With DFT-r2SCAN, we obtain for a Ga atom (with a share of the trapped electrons; neighbours O at 1.92, 1.93, 2.11 and 2.11 Å; nearest metal Ga at 2.48 Å; 2.54 Å from the defect) at an O vacancy holding one H (charge -1; as H on metal; the missing O was bonded to 1 In and 3 Ga; nearest metals Ga at 1.8 Å, Ga at 2.0 Å, In at 2.5 Å, Ga at 2.5 Å and Ga at 3.1 Å) in a-In–Ga–Zn–O with cation ratio In:Ga:Zn = 1:4:1 (remark: not checked against measurements; a learned potential made the glass; metals trap two of the electrons, and in HSE06 such forms are almost never as stable as charge +1; without the cell's charged background, about 0.2 eV higher per unit of positive charge; with the core hole its sign may differ) an initial-state Ga 1s binding-energy shift (relative to its element's mean in the defect-free film) of -0.26 eV and an initial-state Ga 1s binding-energy shift (relative to the same atom without the defect) of -0.14 eV.

With DFT-r2SCAN, we obtain for a Ga atom (neighbours O at 1.82, 1.88 and 1.89 Å; H at 1.54 Å; nearest metal Ga at 2.89 Å; 1.54 Å from the defect) at interstitial H (charge -1; as H on metal; nearest metals Ga at 1.5 Å, Ga at 2.5 Å, Ga at 2.8 Å, Ga at 3.0 Å and Ga at 3.2 Å) in Ga2O3 (amorphous) (remark: not checked against measurements; a learned potential made the glass; usually not the lowest form at this charge; includes a lasting rearrangement of the glass; without the cell's charged background, about 0.2 eV higher per unit of positive charge; with the core hole its sign may differ) an initial-state Ga 1s binding-energy shift (relative to its element's mean in the defect-free film) of -0.28 eV and an initial-state Ga 1s binding-energy shift (relative to the same atom without the defect) of -0.43 eV.

Calculations on a Ga atom (with a share of the trapped electrons; neighbours O at 1.89, 1.91 and 1.94 Å; nearest metal Ga at 2.72 Å; 1.71 Å from the defect) at an O vacancy (charge 0; the missing O was bonded to 2 Ga and 1 Zn; nearest metals Ga at 1.5 Å, Ga at 1.7 Å, Zn at 2.6 Å, Zn at 3.2 Å and Ga at 3.6 Å) in a-Ga-Zn-O (cation ratio Ga:Zn = 2:1) with DFT-r2SCAN (remark: not checked against measurements; a learned potential made the glass; with the core hole its sign may differ) yield an initial-state Ga 1s binding-energy shift (relative to its element's mean in the defect-free film) of 0.52 eV and an initial-state Ga 1s binding-energy shift (relative to the same atom without the defect) of 0.18 eV.

Calculations on a Ga atom (bonded to 5 O; 2.62 Å from the defect) at interstitial H (charge +1; as a hydroxyl; nearest metals Ga at 2.4 Å, Ga at 2.5 Å, Ga at 2.6 Å, Ga at 3.0 Å and Ga at 3.4 Å) in a-In-Ga-O (cation ratio In:Ga = 1:5) with DFT-r2SCAN (remark: not checked against measurements; a learned potential made the glass; without the cell's charged background, about 0.2 eV higher per unit of positive charge; with the core hole its sign may differ) yield an initial-state Ga 1s binding-energy shift (relative to its element's mean in the defect-free film) of -0.04 eV and an initial-state Ga 1s binding-energy shift (relative to the same atom without the defect) of 0.21 eV.